Simulation summary

OH-terminated amorphous InGaZnO4 (6.9 OH nm⁻²), reaction [C6H6N]* + MoO2Cl2 → Cl* + [C6H6N]MoO2Cl at a full inhibitor layer of aniline (bound by aniline + OH* → C6H6N* + H2O; 4.3 per nm²), 1.16 nm² cell, gas at 10 Pa / transition-state theory on rev-vdW-DF2//r²SCAN+rVV10 (remark: not checked against measurements; from a constrained structure, not a true saddle; one patch of a glass that a learned potential made; the slab has a lower form; with estimated vibrations) / Arrhenius activation energy referenced to the adsorbed state at 400 °C: 0.84 eV / log10(k/s⁻¹) from the adsorbed state at 400 °C: 6.4 / log10(k_rev/s⁻¹) at 400 °C: 4.2 / log10 of the fraction of impinging molecules that react at 400 °C: -7.4
clean ruthenium (0001) surface, reaction Ru(EtCp)2 → C14H17Ru* + H* (by C-H scission; Ru(EtCp)2 = bis(ethylcyclopentadienyl)ruthenium) at a full inhibitor layer of HCOOH (bound by HCOOH → CHO2* + ½ H2; 7.6 per nm²), less one molecule per cell,, 1.57 nm² cell, gas at 10 Pa / transition-state theory on optB88-vdW//r²SCAN+rVV10 (remark: not checked against measurements; an unconfirmed saddle; with estimated vibrations) / Arrhenius activation energy referenced to the adsorbed state at 250 °C: 1.37 eV / log10(k/s⁻¹) from the adsorbed state at 250 °C: -0.4 / log10(k_rev/s⁻¹) at 250 °C: 12.7 / log10 of the fraction of impinging molecules that react at 250 °C: -10.3
bare W(110), reaction [C2H3O2]* + WCl5 → Cl* + [C2H3O2]WCl4* at a full inhibitor layer of acetic acid (bound by AcOH → C2H3O2* + ½ H2; 7.4 per nm²), less one molecule per cell,, 1.48 nm² cell, gas at 10 Pa / transition-state theory on rev-vdW-DF2//r²SCAN+rVV10 (remark: not checked against measurements; a structure isn't fully relaxed; an upper limit; each molecule is taken to wait as the bound ion; from a constrained structure, not a true saddle; the adsorbed precursor is ionized, so this holds only at about one per cell; the true top may be higher; with estimated vibrations) / Arrhenius activation energy referenced to the adsorbed state at 400 °C: 2.35 eV / log10(k/s⁻¹) from the adsorbed state at 400 °C: -5.0
amorphous Al2O3 with 7.2 OH per nm², reaction [CH3S]* + Mo(CO)6 → [CH3S]Mo(CO)5* + CO at a full inhibitor layer of methanethiol (bound by MeSH + OH* → CH3S* + H2O; 4.5 per nm²), 1.11 nm² cell, gas at 10 Pa / transition-state theory on optB88-vdW//r²SCAN+rVV10 (remark: not checked against measurements; one patch of a glass that a learned potential made; the slab has a lower form; with estimated vibrations) / Arrhenius activation energy referenced to the adsorbed state at 250 °C: 1.22 eV / log10(k/s⁻¹) from the adsorbed state at 250 °C: 1.1 / log10(k_rev/s⁻¹) at 250 °C: 10.1 / log10 of the fraction of impinging molecules that react at 250 °C: -8.5